Computed values

Compound & Symmetry & Theory & Result \\
\hline
NH4RbSO4 & Pnma & r2SCAN meta-GGA & ⟨V$_{Bader}$⟩(Rb) 25.6 Å^3; ⟨V$_{Bader}$⟩(N) 15.2 Å^3; ⟨V$_{Bader}$⟩(H) 2.5 Å^3; ⟨V$_{Bader}$⟩(S) 3.5 Å^3; ⟨V$_{Bader}$⟩(O) 17.2 Å^3 \\
Tl$_{2}$MoO$_{4}$ & C2, monoclinic & r2SCAN meta-GGA & ⟨V$_{Bader}$⟩(Tl) 29.2 Å^3; ⟨V$_{Bader}$⟩(Mo) 11.1 Å^3; ⟨V$_{Bader}$⟩(O) 16.8 Å^3 \\